Simulation summary

Formula; Symmetry; Case; Method; Remark; Surface energy [J/m2]
Cd4HgS5; Imm2; (100) surface, 8.3 Å film; DFT (r2SCAN); -; 0.40
Ba2SrWO6 (010) surface; C2/m; film 12.0 angstroms in thickness; DFT (r2SCAN); -; 0.92
BaAuGa (001) surface; P213; film 6.9 angstroms in thickness; hybrid DFT (HSE06); doubtful: it includes the strain energy of another functional's geometry; 0.71
InGaTe2 (101) surface; I4/mcm; film 10.4 angstroms in thickness; DFT (PBEsol); -; 0.40
Cu3In2 (0001) surface; P-3m1; film 10.8 angstroms in thickness; SevenNet-0 (machine-learned potential); -; 0.46
CuZnTe2 (11-20) surface; P3m1; film 4.1 angstroms in thickness; HSEsol; doubtful: it includes the strain energy of another functional's geometry; 0.33
SrAuP (010) surface; Cmc21; film 11.5 angstroms in thickness; HSE12s; doubtful: it includes the strain energy of another functional's geometry; 0.75
SrPdAuSi2 (100) surface; I-4m2; film 6.5 angstroms in thickness; HISS; doubtful: it includes the strain energy of another functional's geometry; 1.03
MnCo2Ga8 (110) surface; Cmmm; film 12.8 angstroms in thickness; DFT (r2SCAN); doubtful: it includes the strain energy of another functional's geometry; 1.26
In3PAs2 (100) surface; Imm2; film 8.5 angstroms in thickness; WC; doubtful: it includes the strain energy of another functional's geometry; 0.58
NbV2Mo (110) surface; P4/mmm; film 6.5 angstroms in thickness; r2SCAN+SOC; -; 2.62
BiGaO3 (001) surface; Pcca; film 5.0 angstroms in thickness; r2SCAN+SOC; doubtful: it includes the strain energy of another functional's geometry; 0.97
NbIr8 (110) surface; I4/mmm; film 11.6 angstroms in thickness; DFT (r2SCAN); -; 3.00
TiPdSi (001) surface; Pnma; film 7.4 angstroms in thickness; DFT (r2SCAN); -; 2.35
Ga5PAs4 (100) surface; Imm2; film 4.0 angstroms in thickness; DFT-LDA; doubtful: it includes the strain energy of another functional's geometry; 0.69
CaRuCoAs2 (100) surface; I-4m2; film 7.9 angstroms in thickness; MACE-MPA-0 (machine-learned potential); -; 1.15
Hf2CuSi4 (001) surface; Cmcm; film 3.6 angstroms in thickness; DFT (r2SCAN); doubtful: it includes the strain energy of another functional's geometry; 1.77
Pd5Au; C2/m; (010) surface, 12.4 Å film; PET-OMat-S (machine-learned potential); -; 1.52
Cs2HfCl4Br2 (100) surface; C2/m; film 19.1 angstroms in thickness; DFT (r2SCAN); -; 0.12
K2Pb2Ge2O7 (10-10) surface; P-3; film 10.0 angstroms in thickness; DFT-LDA; doubtful: it includes the strain energy of another functional's geometry; 0.69
Heusler TaNi2Al (110) surface; -; film 10.5 angstroms in thickness; r2SCAN+rVV10; -; 2.48
ScNbGe (001) surface; I4/mmm; film 14.8 angstroms in thickness; hybrid DFT (HSE06); doubtful: it includes the strain energy of another functional's geometry; 1.00
MoRh2; Pnma; (001) surface, 4.1 Å film; HISS; doubtful: it includes the strain energy of another functional's geometry; 2.91
CaSb; R3m; (11-20) surface, 9.7 Å film; rev-vdW-DF2; doubtful: it includes the strain energy of another functional's geometry; 0.82
Zr4SiC2P (11-20) surface; P-6m2; film 8.4 angstroms in thickness; PET-OMat-S (machine-learned potential); -; 1.75
SrCa8Bi6 (10-11) surface; R-3; film 14.8 angstroms in thickness; PBEsol+D3(BJ); doubtful: it includes the strain energy of another functional's geometry; 0.92
α-Po (311) surface; -; film 8.0 angstroms in thickness; PET-MAD-S 1.6 (machine-learned potential); -; 0.25
WFePt2 (110) surface; P4/mmm; film 3.8 angstroms in thickness; EAM (force field); -; 2.44
CoGe2 (100) surface; C2/m; film 10.8 angstroms in thickness; HISS; doubtful: it includes the strain energy of another functional's geometry; 1.24
RbNaTeBr6 (11-20) surface; P312; film 3.7 angstroms in thickness; rMS-RPBEl; doubtful: it includes the strain energy of another functional's geometry; 0.18
SrNi2Si2N; I4/mmm; (100) surface, 9.5 Å film; PET-OMat-S (machine-learned potential); -; 1.28
La3Ni4Ga2 (010) surface; C2/m; film 6.3 angstroms in thickness; DFT (PBEsol); -; 1.33